Computed values

NiAg11Sn4 [Pmm2], In substituting for Sn (site 1 of 4), 1 in 8 by r2SCAN -> substitutional energy -0.33 eV
PtCu3 [Pm-3m], Zr at the Pt position, 1 out of 8 by r2SCAN -> substitutional energy 0.64 eV
InAsS4 [I-4], P at the As position, 1 out of 5 by r2SCAN -> substitutional energy -1.09 eV
ScNi2Ag [P4/mmm], Ti at the Sc position, 1 out of 8 by SevenNet-0 (machine-learned potential) -> substitutional energy 0.23 eV
La3Pt4Ga4 [C2/m], Ni substituting for Pt (6-fold site), 1 in 12 by r2SCAN -> substitutional energy 1.47 eV
chalcopyrite zinc tin arsenide, Fe at the Zn position, 1 out of 8 by r²SCAN+rVV10 (remark: doubtful: it includes the strain energy of another functional's geometry) -> substitutional energy 1.19 eV
enargite-type Cu3SbS4, Ta at the Sb position, 1 out of 4 by PBEsol -> substitutional energy -2.28 eV
L21 TiCu2Al, Ag at the Al position, 1 out of 8 by PBEsol -> substitutional energy 0.89 eV
orthorhombic SiS2 [Ibam], C substituting for S, 1 in 24 by LDA (remark: doubtful: it includes the strain energy of another functional's geometry) -> substitutional energy 5.56 eV
rock-salt YN [Fm-3m], Sr substituting for Y, 1 in 27 by r²SCAN+D3(BJ)+SOC (remark: doubtful: it includes the strain energy of another functional's geometry) -> substitutional energy 3.77 eV
Al4PAs3 [P-4m2], Cd substituting for Al (next to 4 As), 1 in 16 by r²SCAN+rVV10 (remark: doubtful: it includes the strain energy of another functional's geometry) -> substitutional energy 1.77 eV
Al [I4/mmm], In substituting for Al, 1 in 36 by TPSS (remark: doubtful: it includes the strain energy of another functional's geometry) -> substitutional energy 0.76 eV